Simulation summary

formula; symmetry; system; theory; remark; result
m-HfO2; -; substitutional Ru on the Hf site (Ru_Hf), charge 0, spin 1, about C1 symmetry, nucleus: O with 3 Hf at 2.08 to 2.14 Å, 2.68 Å from the atom with the most spin; DD-PBE0 on HSE06 geometries; -; "isotropic ¹⁷O hyperfine constant A_iso -10.1 MHz; ¹⁷O axial hyperfine parameter b with A∥ = a + 2b -3.88 MHz; nuclear quadrupole coupling constant of ¹⁷O 1.40 MHz; spin density integrated over the atom's Voronoi cell 0.046 electrons"
alpha-quartz SiO2; -; Si vacancy (V_Si), charge -3, spin 1/2, about C1 symmetry, nucleus: O with 2 Si at 1.58 to 1.82 Å, part of the defect, 2.97 Å from the atom with the most spin; DD-PBE0 on HSE06 geometries; HSE06, which gave the structure, may spread the hole too far; "isotropic ¹⁷O hyperfine constant A_iso 0.70 MHz; ¹⁷O axial hyperfine parameter b with A∥ = a + 2b -0.24 MHz; nuclear quadrupole coupling constant of ¹⁷O -5.97 MHz; spin density integrated over the atom's Voronoi cell -0.001 electrons"
beta-Ga2O3; C2/m, No. 12; Ga vacancy (V_Ga), charge -2, spin 1/2, on the Ga site with 4 O at a mean 1.84 Å, about Cs symmetry, nucleus: O with 4 Ga at 1.87 to 2.10 Å, 2.72 Å from the atom with the most spin, mean of 2 alike; DD-PBE0 on HSE06 geometries; the state is in doubt; "isotropic ¹⁷O hyperfine constant A_iso -4.40 MHz; ¹⁷O axial hyperfine parameter b with A∥ = a + 2b -4.81 MHz; nuclear quadrupole coupling constant of ¹⁷O -2.33 MHz; spin density integrated over the atom's Voronoi cell 0.024 electrons"
InGaZnO4; P2/m, No. 10; substitutional Pt on the Ga site (Pt_Ga), Ga and Zn ordered in rows, charge +2, spin 1/2, about C1 symmetry, nucleus: O with 1 Pt at 1.91 Å, 1 Ga at 1.93 Å and 1 Zn at 2.13 Å, 1.91 Å from the atom with the most spin; PBEsol on HSE06 geometries; -; "isotropic ¹⁷O hyperfine constant A_iso -31.7 MHz; ¹⁷O axial hyperfine parameter b with A∥ = a + 2b -19.6 MHz; nuclear quadrupole coupling constant of ¹⁷O 9.20 MHz; spin density integrated over the atom's Voronoi cell 0.118 electrons"
theta-Al2O3; C2/m; vacancy of Al, charge +1, spin 1, on the Al site with 4 O at a mean 1.77 Å, about C1 symmetry, nucleus: O with 2 Al at 1.89 to 1.90 Å, with the most spin; r²SCAN on HSE06 geometries; "the state is in doubt; in a test radical the isotropic part was over 25% off the all-electron value"; "isotropic ¹⁷O hyperfine constant A_iso -50.9 MHz; ¹⁷O axial hyperfine parameter b with A∥ = a + 2b -64.7 MHz"
c-In2O3; -; pair made of substitutional Si on the In site and an O interstitial (Si_In–O_i), charge 0, spin 1/2, on the In site with 6 O at a mean 2.19 Å, about C1 symmetry, nucleus: O with 3 In at 2.07 to 2.25 Å and 1 O at 2.09 Å, part of the defect and with the most spin; HSE; this charge is never the stable one; "isotropic ¹⁷O hyperfine constant A_iso -59.7 MHz; ¹⁷O axial hyperfine parameter b with A∥ = a + 2b -110 MHz; nuclear quadrupole coupling constant of ¹⁷O -8.49 MHz; ηQ 0.31; spin density integrated over the atom's Voronoi cell 0.687 electrons; s-projected spin magnetization within the atom's PAW sphere 0.012 electrons"